First-principles data

| Crystal | Space group | Theory | Widening of HSE06's gap by G0W0 [eV] |
|---|---|---|---|
| CsBa2Al2F11 | #139 | derived from G₀W₀@HSE06 | 2.84 |
| SrIn2P2 | #194 | derived from G₀W₀@HSE06 | 0.19 |
| orthorhombic SnWO4 | - | derived from G₀W₀@HSE06 | 0.66 |
| ordered CdTe0.25Se0.75 | #25 | derived from G₀W₀@HSE06 | 0.40 |
| Cd5TeS4 | I-4 | derived from G₀W₀@HSE06 | 0.43 |
| Hg3Te2Cl2 | #199 | derived from G₀W₀@HSE06 | 0.60 |
| GaAl2P3 | Cc | derived from G₀W₀@HSE06 | 0.45 |
| Mg2ZnAs2 | P3m1 | derived from G₀W₀@HSE06 | 0.37 |
| ordered Mg0.25Hg0.25Zn0.5Se | #121 | derived from G₀W₀@HSE06 | 0.50 |
| ZnBeTe2 | P-4m2 | derived from G₀W₀@HSE06 | 0.61 |
| Ta9O21(PO4) | #82 | derived from G₀W₀@HSE06 | 0.87 |
| ordered Ga0.2Al0.8Sb | #44 | derived from G₀W₀@HSE06 | 0.27 |
| BiGaS3 | #11 | derived from G₀W₀@HSE06 | 0.49 |
| chalcopyrite MgGeP2 | - | derived from G₀W₀@HSE06 | 0.41 |
| alpha-NbO2 | #88 | derived from G₀W₀@HSE06 | 0.28 |
| Ba2Ta2O7 | #63 | derived from G₀W₀@HSE06 | 0.87 |